First-principles data

KZr2Se4 (Cmcm) / r2SCAN+rVV10, with faces that a learned potential relaxed and DFT didn't / formation energy of a 5 nm nanoparticle from MLIP-relaxed slabs (no DFT relaxation) -1.443 eV per atom
cubic Sn12IrCa4 (Im-3m, #229), face: (1 0 0) / r2SCAN, with faces that a learned potential relaxed and DFT didn't / formation energy of a 5 nm nanoparticle from MLIP-relaxed slabs (no DFT relaxation) -0.200 eV per atom
cubic In5Cu3As2Se6 (I-43m, #217) / r2SCAN+rVV10, with faces that a learned potential relaxed and DFT didn't / formation energy of a 5 nm nanoparticle from MLIP-relaxed slabs (no DFT relaxation) -0.365 eV per atom
Cu3Au-type Pt3Ti / r2SCAN, with faces that a learned potential relaxed and DFT didn't / formation energy of a 5 nm nanoparticle from MLIP-relaxed slabs (no DFT relaxation) -0.608 eV per atom
KTaW8Se6S12 (P63/mmc) / r2SCAN+rVV10, with faces that a learned potential relaxed and DFT didn't / formation energy of a 5 nm nanoparticle from MLIP-relaxed slabs (no DFT relaxation) -0.766 eV per atom
BaLaPd2 (Pmmn) / r2SCAN, with faces that a learned potential relaxed and DFT didn't / formation energy of a 5 nm nanoparticle from MLIP-relaxed slabs (no DFT relaxation) -0.554 eV per atom
trigonal CoFeLi4N2 (P-3m1, #164) / r2SCAN, with faces that a learned potential relaxed and DFT didn't / formation energy of a 5 nm nanoparticle from MLIP-relaxed slabs (no DFT relaxation) -0.303 eV per atom
trigonal In5Zn7N8 (P3m1, #156), face: (1 1 0) / r2SCAN, with faces that a learned potential relaxed and DFT didn't / formation energy of a 5 nm nanoparticle from MLIP-relaxed slabs (no DFT relaxation) 0.099 eV per atom
cubic Cu2Ge2Se3 (I213, #199) / r2SCAN+rVV10, with faces that a learned potential relaxed and DFT didn't / formation energy of a 5 nm nanoparticle from MLIP-relaxed slabs (no DFT relaxation) -0.033 eV per atom
tetragonal La3O (I4/mmm, #139) / r2SCAN, with faces that a learned potential relaxed and DFT didn't / formation energy of a 5 nm nanoparticle from MLIP-relaxed slabs (no DFT relaxation) -1.289 eV per atom
tetragonal Rh2Zr2Sc (I4/mmm, #139) / r2SCAN, with faces that a learned potential relaxed and DFT didn't / formation energy of a 5 nm nanoparticle from MLIP-relaxed slabs (no DFT relaxation) -0.488 eV per atom
tetragonal NiZn2Mg5O8 (P4/mmm, #123), face: (0 0 1) / r2SCAN+U, with faces that a learned potential relaxed and DFT didn't / formation energy of a 5 nm nanoparticle from MLIP-relaxed slabs (no DFT relaxation) -2.375 eV per atom